Calculated properties

Crystal; System; Functional; Remark; Result
otherwise hydrogen-covered silicon (001)-(2×1) surface with SB steps in the nonrebonded configuration; reaction SiHCl3(g) → SiHCl2* + Cl* (dissociative adsorption) at two neighbouring atoms of a step's edge (bare Si and bare Si), lateral cell area of 4.73 nm²; RPBE//r2SCAN+rVV10; not checked against measurements; "adsorption energy before reaction (negative if bound) 0.31 eV; reaction energy (from the separated reactants to the product) -1.29 eV"
β-Si3N4(0001) with mixed NH2 (6.0 per nm²) and NH (6.0 per nm²) termination; "reaction N-BCl2* + N2H4 → N-BCl(NHNH2)* + HCl (co-reactant's ligand exchange; following N-H* + BCl3 → N-BCl2* + HCl; the grafted B is bonded to one NH of the surface), lateral cell area of 1.50 nm²"; ωB97M-V//r2SCAN+rVV10 with a CCSD(T) cluster correction; not checked against measurements; "adsorption energy before reaction (negative if bound) -1.13 eV; reaction energy (from the separated reactants to the separated products) -0.32 eV; reaction energy (from the separated reactants to the adsorbed products, before desorption) -0.57 eV; desorption energy of the gaseous product 0.26 eV"
(110) face of germanium capped with chlorine atoms; "reaction SiH2Cl2(g) + Cl* → H* + SiHCl3(g) (exchange with a surface group; the two bonds swap partners) at a surface Ge atom, lateral cell area of 1.36 nm²"; rev-vdW-DF2//r2SCAN+rVV10; "not checked against measurements; includes the strain of a crowded layer"; "adsorption energy before reaction (negative if bound) -0.38 eV; reaction energy (from the separated reactants to the separated products) -0.72 eV; reaction energy (from the separated reactants to the adsorbed products, before desorption) -1.03 eV; desorption energy of the gaseous product 0.31 eV"
otherwise H-covered 4H-SiC(000-1); reaction NH3(g) → NH2* + H* (dissociative adsorption) at two neighbouring top atoms (bare C and bare C), lateral cell area of 0.98 nm²; RPBE//r2SCAN+rVV10; not checked against measurements; "adsorption energy before reaction (negative if bound) -0.58 eV; reaction energy (from the separated reactants to the product) -2.47 eV"
H/Si0.5Ge0.5(100)-(2×1) at a coverage of one H on each dimer atom; "etch step (*Si)2SiF2 + HF(g) → (*Si)SiF3 + *SiH (HF breaking the Si-Si back bond; once the site has reacted with 1 HF), reacting Si initially bonded to two F (1.60, 1.61 Å) and two Si (2.34, 2.35 Å), breaking the 2.35 Å bond, cell area 1.22 nm²"; rev-vdW-DF2//r2SCAN+rVV10; "not checked against measurements; one random arrangement of the alloy"; "adsorption energy before reaction (negative if bound) -0.27 eV; reaction energy (from the separated reactants to the product) -1.10 eV"
a-SiO2 with 4.1 OH/nm²; reaction OH* + MeSO3H → O3SMe* + H2O (surface group's replacement), lateral cell area of 1.45 nm²; r2SCAN+rVV10; "not checked against measurements; one patch of a glass that a learned potential made"; "adsorption energy before reaction (negative if bound) -1.13 eV; reaction energy (from the separated reactants to the separated products) -0.38 eV; reaction energy (from the separated reactants to the separated products, at the best site found) -0.46 eV; reaction energy (from the separated reactants to the adsorbed products, before desorption) -0.97 eV; desorption energy of the gaseous product 0.59 eV"
(11-20)-oriented α-AlF3; ligand transfer F* + Al(CH3)3 → CH3* + AlF(CH3)2, which hands CH3 to a top Al atom (originally bonded to 5 F), A = 1.39 nm² per surface cell; ωB97M-V//r2SCAN+rVV10; not checked against measurements; "adsorption energy before reaction (negative if bound) -1.98 eV; reaction energy (from the separated reactants to the separated products) -0.34 eV; reaction energy (from the separated reactants to the adsorbed products, before desorption) -2.15 eV; desorption energy of the gaseous product 1.81 eV"
hydroxylated monoclinic HfO2(-111), with 2.3 terminal OH and 2.3 bridging OH per nm²; "reaction O-H* + Ru(EtCp)(dmpd) → O-Ru(EtCp)* + Hdmpd (first ligand exchange; dmpd = 2,4-dimethylpentadienyl), 1.31 nm² cell"; HSE06-D3(BJ)//r2SCAN+rVV10; not checked against measurements; "adsorption energy before reaction (negative if bound) -1.30 eV; reaction energy (from the separated reactants to the separated products) 1.13 eV; reaction energy (from the separated reactants to the separated products, at the best site found) 0.01 eV; reaction energy (from the separated reactants to the adsorbed products, before desorption) -0.53 eV; desorption energy of the gaseous product 1.66 eV"
a-InGaZnO4 with 6.9 OH/nm²; etch step *Ga + *OH + HF(g) → *Ga-F + H2O(g) (HF turning OH into H2O, with its F going to Ga), A = 1.16 nm² per surface cell; r2SCAN+rVV10; "not checked against measurements; one patch of a glass that a learned potential made; the surface is metastable, as it has a lower form"; "adsorption energy before reaction (negative if bound) -0.91 eV; reaction energy (from the separated reactants to the separated products) -0.34 eV; reaction energy (from the separated reactants to the separated products, at the best site found) -0.39 eV; reaction energy (from the separated reactants to the adsorbed products, before desorption) -1.14 eV; desorption energy of the gaseous product 0.80 eV"
β-ZrF4(100) surface; ligand transfer F* + Hacac → acac* + HF, which hands acac to a top Zr atom (originally bonded to 6 F), A = 1.54 nm² per surface cell; ωB97M-V//r2SCAN+rVV10; not checked against measurements; "adsorption energy before reaction (negative if bound) -1.98 eV; reaction energy (from the separated reactants to the separated products) -1.09 eV; reaction energy (from the separated reactants to the adsorbed products, before desorption) -1.56 eV; desorption energy of the gaseous product 0.47 eV; reaction energy (from the separated reactants to the separated products, in the surface's lowest form found) -1.19 eV"